First-principles data

Task: estimate the r2SCAN result for GaMnV₆ in #200.
Answer: K_0 167 GPa

Task: estimate the r2SCAN result for Ir₄MnV₃ in #65.
Answer: K_0 255 GPa

Task: estimate the r²SCAN+rVV10 result for OsScW in #74.
Answer: K_0 227 GPa

Q: What does r²SCAN+U give for BaO₁₇V₁₀ in #15?
A: The K_0 is 176 GPa.

Task: estimate the r²SCAN+rVV10 result for SmAg3Se3 in R-3.
Answer: K_0 49 GPa

Q: What does r2SCAN give for BLa₆N₃O₆ in #63?
A: The K_0 is 136 GPa.

Task: estimate the r²SCAN+U result for F₆Ni₂Pb in #162.
Answer: K_0 81 GPa

Q: What does PBEsol give for IrRh₃₆Sn₂₃ in #146?
A: The K_0 is 167 GPa.

Q: What does r²SCAN+rVV10 give for Ag₄Se₅Sn in #87?
A: The K_0 is 71 GPa.

Q: What does PBEsol give for Sc₅SiTe₅ in #12?
A: The K_0 is 59 GPa.

Q: What does r2SCAN give for HfN₆Ta₃ in #11?
A: The K_0 is 300 GPa.

Task: estimate the r2SCAN result for SeSnY₂ in #63.
Answer: K_0 73 GPa

Q: What does r²SCAN+rVV10 give for CoNbO₄ in #12?
A: The K_0 is 200 GPa.

Q: What does r²SCAN+rVV10 give for SnPOF7 in Pbca?
A: The K_0 is 13 GPa.

Task: estimate the r²SCAN+rVV10 result for wurtz-kesterite copper zinc silicon selenide.
Answer: K_0 74 GPa

Q: What does r2SCAN give for Sr3Mn2O7 in I4/mmm?
A: The K_0 is 154 GPa.

Task: estimate the r²SCAN+rVV10 result for Na₂Se₃Sn in #9.
Answer: K_0 20 GPa

Q: What does r2SCAN give for LiMnO₄V in #63?
A: The K_0 is 101 GPa.

Q: What does r²SCAN+U give for Ba₃Fe₂O₈Ti in #40?
A: The K_0 is 109 GPa.

Q: What does r2SCAN give for M-type yttrium tantalate?
A: The K_0 is 165 GPa.

Q: What does r2SCAN give for Sc6GeTe5 in C2/m?
A: The K_0 is 65 GPa.

Q: What does r²SCAN+rVV10 give for CuGa₁₁Se₃₀ in #1?
A: The K_0 is 20 GPa.

Task: estimate the r²SCAN+rVV10 result for Cu₂MnTe₂ in #13.
Answer: K_0 67 GPa

Q: What does r2SCAN give for Hf₅Ir₃ in #178?
A: The K_0 is 174 GPa.

Q: What does r²SCAN+rVV10 give for Ag₃LiPd in #15?
A: The K_0 is 101 GPa.

Q: What does r2SCAN give for I₆TaV in #146?
A: The K_0 is 8 GPa.

Q: What does r2SCAN give for PuNi3-type Ni₃Y?
A: The K_0 is 144 GPa.

Q: What does LDA give for Sn2Sb2Te5 in P-3m1?
A: The K_0 is 47 GPa.

Task: estimate the r2SCAN result for NpRu6Ga5 in Cmmm.
Answer: K_0 213 GPa

Task: estimate the r2SCAN result for K₃O₆Os₂Rb in #147.
Answer: K_0 27 GPa

Q: What does r²SCAN+rVV10 give for UTaC2 in R-3m?
A: The K_0 is 230 GPa.

Task: estimate the r²SCAN+rVV10 result for NaAg3TiTe4 in P-43m.
Answer: K_0 32 GPa